| Compound | System | Functional | Remark | Ionization energy [eV] |
|---|---|---|---|---|
| InS | atomically thin sheet, two monolayers in the same orientation, sulfur above sulfur | DFT-LDA | - | 6.37 |
| Sb2SSeTe | atomically thin sheet, parallel-stacked bilayer, Te on top of S | HSE03 | doubtful: the step to a band edge, which was taken from another method's bands, may not hold here | 5.94 |
| GaSe | atomically thin sheet, 2L, θ = 180°, Se-over-hollow registry | rVV10 | - | 5.57 |
| SnSe2 | sheet, two layers, parallel, Se over Se | PBE+D3 | - | 5.75 |
| MoSe2 | atomically thin sheet, two monolayers stacked with a 180° twist, selenium above selenium | GGA-PBE | - | 5.33 |
| BiSbSe2Te | sheet, two layers, turned 180°, Se over Se | DFT-LDA | - | 5.47 |
| Sb2SeTe2 | atomically thin sheet, bilayer, twist angle 180°, Se above subsurface Te | HSE06@PBE | doubtful | 4.45 |
| ordered In0.5Ga0.5S0.5Se0.5 | atomically thin sheet, double layer, interlayer rotation 180°, Se at the S top site | HSE06@PBE | doubtful | 6.36 |